Calculated properties

Compound; Space group; System; Functional; Remark; Result
GaAlSb2; P-4m2; K on Ga's site, an ordered alloy; DD-RSH-CAM; a charge may not be stable; "ZPL energy for electron capture by the -1 charge state 0.60 eV; lattice relaxation energy for electron capture by the -1 charge state 0.28 eV; mean phonon energy of the q → q − 1 electron-capture transition with q = -1 11 meV; HR factor S, lower limit (e⁻ capture, charge state -1) 26.1; classical barrier for electron capture by multiphonon emission at a center of charge -1 0.09 eV; peak emission energy E_em for electron capture at charge -1 (if radiative) 0.32 eV"
a-Al₂O₃ surface, OH coverage 7.2 nm⁻²; -; etch step *Al + *OH + HI(g) → *Al-I + H2O(g) (HI turning OH into H2O), surface area of 1.11 nm² per cell; RPBE//r²SCAN+rVV10; "not checked against measurements; a higher saddle may lie on the way; a lower path may exist; one patch of a glass that a learned potential made; other bonds change too; the saddle covers only a later part of the step; the surface is metastable, as it has a lower form"; "barrier height measured from the adsorbed state 0.01 eV; transition-state energy relative to the separated reactants 0.08 eV"
Al₂O₃ on InGaZn₄O₇ (both amorphous); -; "O atom (bonded to 1 H at 0.99 Å, 1 Zn at 1.97 Å and 1 In at 2.16 Å; bonded to the added H; 6.3 Å into the amorphous InGaZn4O7 from the interface) at N on O's site with added H (charge +3; spin moment 1 μB; 5.8 Å into the amorphous InGaZn4O7 from the interface) in a stack"; DFT-HSE06; "one small model of the interface; includes a wider rearrangement of the stack; atoms move off their sites"; ground-state intrinsic atomic orbital charge q_IAO of O -0.97 e
gas-phase oxidative addition Ir(C2H4)Cp + HBr → IrH(C2H4)CpBr; -; -; PBE0-D3(BJ)//ωB97X-D3(BJ); the same calculation in ωB97M-V missed its lab check on transition metals' reaction enthalpies; enthalpy change of the reaction at 298 K -212.3 kJ/mol
Rh/Hf(0001) (single adatom, B step, triangular microfacet); -; -; DFT-PBEsol; -; step-foot site energy referenced to the terrace -0.569 eV
rock salt AlN with Sb on 8.33% of the cation sites; -; stress-free, one quasi-random Al44Sb4N48 cell; r²SCAN+rVV10; -; volume/cation 17.86 Å3
a shorted capacitor of polar (Pca21) Hf0.5Zr0.5O2 (111) between Pt(111) electrodes; -; 6 cation planes thick, ordered alloy, fcc Pt strained to fit the film, abrupt single-domain model, polarization counted from cubic fluorite, with 1 O added for each outermost cation at its top interface, polarized away from the top interface; r²SCAN+rVV10; "not checked against measurements; an electrode reconstructed"; out-of-plane electric field in the film (negative when opposite to the polarization) -4.4 MV/cm
aqueous conversion of [Ca(C2H4NO2)(OH)(H2O)5] (capped trigonal prismatic, singlet, ligand bound by 1 carboxyl O) to [Ca(C2H4NO2)(OH)(H2O)4] (octahedral, singlet, ligand bound by 1 carboxyl O); -; "balanced by liquid water; ligand, in any protonation state: glycinate"; LC-ωPBE-D3(BJ)/SMD//B3LYP-D4 with no outer waters; not checked against measurements; ΔG⦵ at 25 °C 5.5 kJ/mol
bare wurtzite ZnO(10-10); -; "C atom (in C3H7O; bonded to H, O and 2 C) of the adsorbed product of the step Ti(OiPr)4 → Ti(OiPr)3* + OiPr*, coverage 0.75 per nm²"; r²SCAN ΔSCF on r²SCAN+rVV10 geometries; "its lab check passed, but had no case like this; the product may have lower forms"; C 1s core ionization energy (relative to the vacuum level of the surface with no adsorbate, calibrated using one experimental peak) 290.89 eV
bixbyite indium oxide; #206; oxygen-site selenium (SeO), spin-polarized, total moment 0 μB at charge state +2 and 1 μB at charge state +1; HISS; "one charge is never the lowest (negative U); the host also self-traps holes; such barriers missed their lab check, and real ones can be far lower"; E_b,p (classical, CC diagram, q = +1 before capture) 0.04 eV
an adatom of Si on free-standing monolayer InSe; -; -; dielectric-dependent range-separated hybrid r²SCAN; such values missed their lab check; "transition level ε(+/2+) measured from the VBM 0.82 eV; transition level ε(+/2+) measured down from the CBM 2.36 eV; ε(+2/+1) vs. vacuum -6.12 eV"
non-crystalline In–Ga–Zn oxide with [In]:[Ga]:[Zn] = 2:3:1; -; O atom (neighbours In at 2.08 Å (which has 6 O), In at 2.16 Å (6 O), In at 2.18 Å (6 O)), melt-quench model no. 1, without defects, 1 eV smearing, energy calibration from the experimental ZnO peak position; r²SCAN with a full core hole; "such values missed their lab check; a learned potential made the glass"; "O K-edge XANES onset energy at σ = 0.25 Mb 531.12 eV; O K-edge absorption centroid position in the 528–548 eV window 537.86 eV; position of the 1st of 2 absorption peaks at the O K edge 532.6 eV; O K-edge absorption peak energy (2nd of 2 peaks) 536.9 eV"
bare, unpassivated (001) surface of the monoclinic polymorph of HfO₂; -; "C atom (in C2H5O; bonded to 3 H and C) of reacted Si(OEt)4 (split into C6H15O3Si (on Hf and O) and C2H5O (on Hf)), θ = 0.95 nm⁻²"; PBEsol ΔSCF on r²SCAN+rVV10 geometries; "its lab check passed, but had no case like this; the surface is metastable, as it has a lower form; other products may be lower"; C 1s core ionization energy (relative to the vacuum level of the surface with no adsorbate, calibrated using one experimental peak) 290.51 eV
low-cristobalite SiO₂(101) (single-silanol coverage: 4.9 nm⁻²); -; band of the O-H stretch of hydrogen-bonded OH bonded to Si (one mode per cell) at the reacting site after the step O-HfI3* + NH3 → O-HfI2(NH2)* + HI (earlier: HfI4 binds at O-H and loses I as HI), in-plane cell area of 1.6 nm²; r²SCAN+rVV10; "such values missed their lab check in r2SCAN+rVV10; the product may have lower forms"; "harmonic wavenumber 3145 cm^-1; harmonic wavenumber after deuteration (H → D) 2297 cm^-1"
Si-O bond cleavage of Si(OH)F₂-OH by aqueous HF together with HCl; -; 3 additional explicit water molecules, 1 M preassociated etchant, associative pathway; PBE0-D3(BJ)/SMD//B3LYP-D4; this method missed its lab check; "Gibbs energy of activation at 25 °C taken as the largest increase from the reactants or any preceding minimum 42.8 kJ/mol; log10 of the per-bond transition state theory rate in s⁻¹ at 25 °C with 1 M preformed etchant complex 5.3"
amorphous oxide of In and Zn in the atomic ratio 2:1; -; O atom (of those within 4 Å) whose 1s level changes most at an O vacancy (charge +2); r²SCAN with a full core hole; "such values missed their lab check; a learned potential made the glass; some sites aren't minima in HSE06; some sites include a lasting rearrangement of the glass"; "averaged shift in the absorption threshold energy of the O K edge relative to the same atom without the defect, 4 sites bonded to 3 In -0.30 eV; O K-edge onset shift relative to the same atom without the defect, averaged over the 9 sites bonded to 3 In and 1 Zn -0.14 eV; averaged shift in the absorption threshold energy of the O K edge relative to the same atom without the defect, 12 sites bonded to 4 In -0.31 eV; O K-edge absorption centroid shift relative to the same atom without the defect, averaged over 35 sites -0.13 eV; lowest value over 35 sites of the oxygen K-edge X-ray absorption centroid shift, referenced to the same atom without the defect -0.75 eV; maximum signed shift among 35 sites of the O K-edge NEXAFS centroid from that of the same atom in the defect-free cell 0.42 eV"
amorphous phase of SrTiO₃; -; reaction Ti-O + H2 → Ti-H + H-O of one molecule with one Ti-O bond, at one 1.84 Å bond picked for a low product, with the attacked Ti bonded to 5 O, and the leaving O to 1 Ti and 4 Sr at angles of 89°, 95°, 105° and 159° to the bond; transition-state theory on r²SCAN+rVV10; "not checked against measurements; a learned potential made the glass; other bonds change too; may be several orders of magnitude too high; the search is unsure in glasses with a metal; reducing the cations instead may be far more favourable; includes the molecule's move from another atom, where it may react more easily; the attacked bond doesn't fully break; no tunnelling or back reaction"; log₁₀ of the elementary-step rate constant in s⁻¹ once the molecule has reached the bond, at 25 °C -1.8
amorphous oxide of In and Ga in the atomic ratio 1:5; -; "O atom (bonded to 1 In and 2 Ga; to 1 In and 3 Ga without the defect; 3.28 Å from the defect) at interstitial H (charge +1; as a hydroxyl; nearest metals Ga at 2.4 Å, Ga at 2.6 Å, Ga at 2.9 Å, Ga at 2.9 Å and In at 3.1 Å)"; DFT-r2SCAN; "such values missed their lab check; a learned potential made the glass; includes a lasting rearrangement of the glass"; "NQCC C_Q for ¹⁷O 3.72 MHz; EFG tensor asymmetry 0.68"
amorphous In-Ga-Zn oxide (In:Ga:Zn = 1:3:6); -; Zn atom (bonded to 4 O at 1.88 to 2.10 Å), defect-free, quenched sample 6; r²SCAN with semicore states; "such values missed their lab check; a learned potential made the glass"; ⁶⁷Zn quadrupolar coupling constant C_Q -26.0 MHz
otherwise bare InN(10-10); -; "reaction In(CH3)2* + H* → InCH3* + CH4(g) (elimination from an adsorbed fragment; the group's CH3 leaves with the other site's H) at two bonded surface atoms (In-H and N-In(CH3)2), A = 1.61 nm² per surface cell"; transition-state theory on HSE06-D3(BJ)//r²SCAN+rVV10; "not checked against measurements; a lower path may exist; the surface rearranged as it relaxed"; "log10 k_IS→TS (k in s⁻¹, IS = start of the path) at 400 °C 0.4; log10 k_IS→TS (k in s⁻¹, IS = start of the path) at 550 °C 2.8; log10 k_IS→TS (k in s⁻¹, IS = start of the path) at 700 °C 4.5"
amorphous oxide of Ga and Zn in the atomic ratio 5:1; -; "O atom (neighbours Ga at 1.84 Å (which has 4 O), Ga at 1.87 Å (4 O), Ga at 1.88 Å (5 O); 1.93 Å from the defect) at an O vacancy (charge +2; the missing O was bonded to 3 Ga; nearest metals Ga at 2.0 Å, Ga at 2.1 Å, Ga at 2.7 Å, Ga at 2.9 Å and Ga at 3.3 Å)"; r²SCAN with a full core hole; "such values missed their lab check; a learned potential made the glass; includes a lasting rearrangement of the glass"; "O K-edge absorption onset shift relative to the same atom without the defect 0.55 eV; O K-edge XAS spectral centroid relative to that of the same atom in the absence of the defect -0.08 eV"
WSi₂ (tungsten disilicide); #139; interstitial helium diffusion, rate-limiting transition state for 3D diffusion, He adjacent to 1 W; DFT-r2SCAN; rough, from a coarse k-mesh; trace of the relaxation volume tensor 10.4 Å3
antiparallel bilayer of GaSe-type AlSe on SnS2 sliding from AbC AccA to AbC BaaB stacking; -; site order bottom to top, uppercase = anion, coherently strained layers; DFT (LDA); not checked against measurements; "lattice parameter a 3.657 Å; Δ(V_vac,top − V_vac,bottom) -87.7 mV; switchable 2D polarization (half the absolute change in out-of-plane dipole moment per unit area) 0.388 pC/m; interlayer sliding barrier for sliding away from AbC AccA stacking 20.95 meV per unit cell; activation energy for interlayer sliding per unit area from AbC AccA stacking 1.808 meV Å⁻²; ΔE_s per unit cell, starting from AbC BaaB stacking 10.41 meV per unit cell"
GaN(10-10) surface with one NH₂ bonded to each topmost Ga atom and one H to each topmost N atom; -; "reaction N-Ga(NMe2)2* + NH3 → N-Ga(NH2)(NMe2)* + HNMe2 (co-reactant's ligand exchange; following N-H* + Ga(NMe2)3 → N-Ga(NMe2)2* + HNMe2; the grafted Ga is bonded to one NH and one NH2 of the surface), in-plane supercell area of 0.99 nm²"; transition-state theory on r²SCAN+rVV10; "this method missed its lab check on barriers; a higher saddle may lie on the way; the products lie above the transition state"; "base-10 log of the elementary-step rate constant, in s⁻¹, from the adsorbed initial state at 300 °C 6.1; base-10 log of the elementary-step rate constant, in s⁻¹, from the adsorbed initial state at 400 °C 7.0"
F-adsorbed Cu(100) (θ = 23.7 F/nm², initially adsorbate-free surface); -; reaction HF(g) → F(surface) + 1/2 H2(g), surface area of 1.01 nm² per cell; rev-vdW-DF2//r²SCAN+rVV10; "r2SCAN+rVV10 missed its lab check; a rebuilt layer, which a real surface needn't reach"; mean reaction energy between zero coverage and this coverage 0.20 eV
H_i near the o-Hf₀.₅Zr₀.₅O₂(100)/a-Al₂O₃ interface; -; 0.9 Å into the orthorhombic Hf0.5Zr0.5O2 from interface 2, bonded to 1 O at charge +1, bonded to 1 Al + 1 Hf + 1 Zr at charge -1; TASK; "one site in one model; shallow levels aren't counted"; "preferred charge state with E_F at the top of the valence band of orthorhombic Hf₀.₅Zr₀.₅O₂ 1 e; stable charge state (E_F at CBM of orthorhombic Hf₀.₅Zr₀.₅O₂) -1 e"
tetragonal lead titanate; -; lead-site iron (FePb); DFT-HSE06; -; "closest iron–oxygen distance, charge state +1 1.82 Å; off-center distance of the Fe dopant, charge state +1 1.29 Å; closest iron–oxygen distance, charge state 0 2.01 Å; off-center distance of the Fe dopant, charge state 0 0.91 Å; closest iron–oxygen distance, charge state -2 1.99 Å; off-center distance of the Fe dopant, charge state -2 1.15 Å"
amorphous Ga-Zn oxide (Ga:Zn = 2:1); -; "Zn atom (bonded to 4 O; 2.05 Å from the defect) at an O vacancy (charge +2; the missing O was bonded to 2 Ga and 1 Zn; nearest metals Ga at 1.9 Å, Ga at 2.0 Å, Zn at 2.0 Å, Zn at 3.2 Å and Ga at 3.3 Å)"; HSE06 on r²SCAN geometries; "such values missed their lab check; a learned potential made the glass; includes a lasting rearrangement of the glass"; ⁶⁷Zn quadrupolar coupling constant C_Q 22.4 MHz
Cl-doped amorphous In-Zn-O (one Cl_O, In:Zn = 5:1); -; on a threefold-coordinated O site with In neighbors at 2.04, 2.07 and 2.11 Å in the pristine host; DD-PBE0; "a learned potential made the glass; not checked against measurements; one site in one model; one of its charges may have a lower form; it settled at another place or with other bonds"; transition level ε(-/+) measured down from the CBM -1.87 eV
non-crystalline In–Ga–Zn oxide with [In]:[Ga]:[Zn] = 2:1:3; -; In atom (bonded to 6 O at 2.08 to 2.40 Å), melt-quench model no. 6, without defects; r²SCAN with semicore states; "such values missed their lab check, which had only other elements; a learned potential made the glass"; quadrupole coupling constant C_Q of ¹¹⁵In 207 MHz
Pd_6 cluster on β-Si₃N₄(10-10) with 4.5 NH₂ and 4.5 NH groups per nm²; -; lowest-energy geometry found, no chemical reaction with the support; DFT-PBEsol; "the same calculation in r2SCAN+rVV10 missed its lab check; may include a change of the surface itself; an atom lies within the surface"; "energy per atom to break the cluster up completely into isolated adatoms on the surface 0.78 eV; single-atom removal energy, referenced to an isolated adatom on the surface 0.97 eV"
polar orthorhombic (Pca21) Hf0.5Zr0.5O2; -; (011) film at +1% biaxial strain, one quasi-random Hf16Zr16O64 cell, lowest unconstrained path found for polarization reversal in 32 formula units; HSE06 on r²SCAN+rVV10 geometries; "not checked against measurements; the saddle is unconfirmed"; energy barrier to polarisation reversal, ΔE_b 30.9 meV per formula unit